transition-state theory on r2SCAN+rVV10 predicts that the reaction [C4H9S]* + Si(OH)(OtBu)3 → OH* + [C4H9S]Si(OtBu)3 (Si(OH)(OtBu)3 = tris(tert-butoxy)(hydroxy)silane) at a full inhibitor layer of butanethiol (bound by BuSH → C4H9S* + ½ H2; 6.1 per nm²) on bare W(110) (1.48 nm² cell, gas at 10 Pa) (remark: not checked against measurements; a surface atom is drawn up, over an unknown barrier; an inhibitor lifts off the surface, over an unknown barrier; from a constrained structure, not a true saddle; the final products' energy is unknown; with estimated vibrations) has a log10 of the site-normalized net reaction rate in s⁻¹ at 150 °C, with competing channels neglected of -141.3, a log10 of the site-normalized net reaction rate in s⁻¹ at 250 °C, with competing channels neglected of -115.1 and a log10 of the site-normalized net reaction rate in s⁻¹ at 350 °C, with competing channels neglected of -97.3.
transition-state theory on ωB97M-V//r2SCAN+rVV10 gives the reaction O-H* + Mo(NMe2)4 → O-Mo(NMe2)3* + HNMe2 (Mo(NMe2)4 = tetrakis(dimethylamido)molybdenum) on a-HfO<sub>2</sub> with a surface OH coverage of 6.7 per nm² (A = 1.19 nm², P = 10 Pa) (remark: r2SCAN+rVV10 missed its lab check on sticking probabilities; a spin crossing wasn't calculated; a structure isn't fully relaxed; its electronic state is in doubt; one patch of a glass that a learned potential made; the path was followed in a higher electronic state) a log10 of the site-normalized net reaction rate in s⁻¹ at 150 °C, with competing channels neglected of 4.2, a log10 of the site-normalized net reaction rate in s⁻¹ at 250 °C, with competing channels neglected of 4.1, a log10 of the site-normalized net reaction rate in s⁻¹ at 350 °C, with competing channels neglected of 4.0 and a log10 of the site-normalized net reaction rate in s⁻¹ at 450 °C, with competing channels neglected of 3.2.
transition-state theory on rev-vdW-DF2//r2SCAN+rVV10 predicts that the reaction O-H* + Si(NCO)4 → O-Si(NCO)3* + HNCO at a full inhibitor layer of (dimethylamino)trimethylsilane (bound by SiMe3(NMe2) + H* → SiC3H9* + C2H7N; 0.7 per nm²) on methylated amorphous SiO<sub>2</sub> with 2.8 Si-CH<sub>3</sub>/nm² and 1.4 OH/nm² (model of SiOCH) (A = 1.45 nm², P = 10 Pa) (remark: not checked against measurements; one patch of a glass that a learned potential made; the slab may have a lower form; with estimated vibrations) has a log10 of the site-normalized net reaction rate in s⁻¹ at 150 °C, with competing channels neglected of -15.8, a log10 of the site-normalized net reaction rate in s⁻¹ at 250 °C, with competing channels neglected of -13.3 and a log10 of the site-normalized net reaction rate in s⁻¹ at 350 °C, with competing channels neglected of -11.6.